Simulation summary

With r2SCAN, we obtain for Al<sub>2</sub>MgMnO<sub>6</sub> in R-3, rhombohedral a density of 4.25 g/cm3, an energy relative to the most stable decomposition products of 53 meV per atom and a crystal binding energy relative to isolated atoms of 5.75 eV per atom.